According to r²SCAN+D3(BJ), monoclinic copper zirconium telluride Cu₂ZrTe₃ (space group C2/m, monoclinic) has a density of states within about 0.4 eV of the Fermi level of 0.095 states/eV per atom.